## In4Al3As2Sb5 (Cm), Zn_Al (next to 4 Sb), 1/9 substitution
r²SCAN results
substitution energy E_sub: 0.64 eV

## Sr2PtNSb (P4/mmm), Y substituting for Sr, 1 in 12
PET-MAD-S 1.6 (machine-learned potential) results
substitution energy E_sub: -0.26 eV